First-principles data

Calculations on Be3 O13 P4 (P4_12_12, #92) with DFT (r2SCAN) yield an E_f of -2.55 eV atom⁻¹.
With r2SCAN+U, we obtain for Cu1 F6 Fe1 (P2_1/c, #14) an E_f of -2.11 eV atom⁻¹.
With DFT (r2SCAN), we obtain for Fe7 N1 Pt1 (I-4m2, #119) an E_f of -0.10 eV atom⁻¹.
With DFT (r2SCAN), we obtain for strontium ferrate(IV) (R-3m, #166) an E_f of -2.26 eV atom⁻¹.
With DFT (r2SCAN), we obtain for La1 Rh12 Sr4 (I-4m2, #119) an E_f of -0.20 eV atom⁻¹.
Calculations on Ba2 O6 Re1 Zr1 (Fm-3m, #225) with PBE0 yield an E_f of -2.83 eV atom⁻¹.
Calculations on H1 Mn2 O4 (Pm, #6) with r2SCAN+U yield an E_f of -1.75 eV atom⁻¹.
With DFT (r2SCAN), we obtain for LiLuCl2 (P63/mmc) (no spin) an E_f of -1.66 eV atom⁻¹.
With r2SCAN+rVV10, we obtain for Au1 Br1 Hg3 O2 (Cc, #9) an E_f of -0.22 eV atom⁻¹.
Calculations on B4 Co2 Mg1 Ni2 (P4_2mc, #105) with DFT (r2SCAN) yield an E_f of -0.21 eV atom⁻¹.
With DFT (PBE), we obtain for SrSn2As2 (R-3m) an E_f of -0.55 eV atom⁻¹.
Calculations on rubidium carbonate (Pnma, #62) with r2SCAN+rVV10 yield an E_f of -1.93 eV atom⁻¹. As measured, Rb2CO3 (P21/c) has a formation enthalpy of -1133 kJ/mol (298 K).
Calculations on B7 C3 Nb5 Ta5 (Amm2, #38) with DFT (PBE) yield an E_f of -0.71 eV atom⁻¹.
With DFT (r2SCAN), we obtain for O5 Rb1 Sn1 Ta1 (P2_1/m, #11) an E_f of -2.42 eV atom⁻¹.
Calculations on F3 Li1 Sn1 (R3m, #160) with r2SCAN+rVV10 yield an E_f of -2.73 eV atom⁻¹.
With r2SCAN+rVV10, we obtain for Ba1 I4 K2 (I-42d, #122) an E_f of -1.86 eV atom⁻¹.
With DFT (r2SCAN), we obtain for Al1 H1 Si1 Sr1 (P3m1, #156) an E_f of -0.53 eV atom⁻¹.
Calculations on Cl6 Cs2 Gd1 Rb1 (Fm-3m, #225) with DFT (r2SCAN) yield an E_f of -2.44 eV atom⁻¹.
Calculations on Ga1 Sn3 Ti3 Zr2 (P6_3/mcm, #193) with DFT (r2SCAN) yield an E_f of -0.52 eV atom⁻¹.
With DFT (r2SCAN), we obtain for Mn1 Pd2 Sc1 (Fm-3m, #225) an E_f of -0.71 eV atom⁻¹.
With r2SCAN+rVV10, we obtain for Ca1 Cs2 I6 Sc1 (Imm2, #44) an E_f of -1.69 eV atom⁻¹.
Calculations on niobium oxide dichloride (C2/m, #12) with r2SCAN+rVV10 yield an E_f of -2.12 eV atom⁻¹. In experiments on NbOCl2 (C2), the formation enthalpy is -2.006 eV/atom (298 K).
Calculations on Ca2 Co1 Fe1 O6 (P-1, #2) with hybrid DFT (HSE06) yield an E_f of -1.90 eV atom⁻¹.
With DFT (r2SCAN), we obtain for N3 Pa1 Ti1 (Pnma, #62) an E_f of -1.79 eV atom⁻¹.